Calculated properties

rhombohedral ZnInGaO4 (indium gallium zinc oxide) (R3m, No. 160), interstitial Si (Si_i), ordered approximant, 1e20 defects/cc, each with charge +4, excl. free-carrier scattering, directional avg.
functional: r2SCAN + T-matrix and Boltzmann transport
remark: this method missed its lab check on dopants that give free carriers; the defect's scattering is probably a little low; the real, disordered material conducts heat much less well; rough, as an atom is too loosely held to be harmonic; its structure depends on the supercell's size
lattice thermal conductivity at 300 K (free paths limited by boundaries to 20 nm): 3.86 W/(m K)
lattice thermal conductivity at 300 K (free paths limited by boundaries to 100 nm): 5.39 W/(m K)
lattice thermal conductivity at 300 K (free paths limited by boundaries to 1000 nm): 7.06 W/(m K)

Sr-substituted polar orthorhombic HfO2 with Sr on 6.25% of cation sites and 3.12% of the O sites vacant to compensate it, +2% biaxial strain relative to the polar phase's (111) plane, lowest-energy orientation for this phase, one Hf30Sr2O62 SQS cell
functional: DFT-r2SCAN
remark: not checked against measurements; the best-oriented polar phase is strongly distorted
shortest edge of the pseudocubic cell: 5.083 Å
middle edge of the pseudocubic cell: 5.150 Å
longest edge of the pseudocubic cell: 5.271 Å